Simulation summary

- a-InGaZnO4 (low density, 5.53 g/cc), In atom (bonded to 6 O; 3.46 Å from the defect) at interstitial H (charge +1; as a hydroxyl; nearest metals Ga at 2.4 Å, Ga at 2.5 Å, In at 2.7 Å, Ga at 2.8 Å and In at 3.5 Å): HSE06 on r²SCAN geometries (remark: such values missed their lab check, which had only other elements; a learned potential made the glass; the sign means little, as η is near 1) C_Q (e²qQ/h) of ¹¹⁵In -149 MHz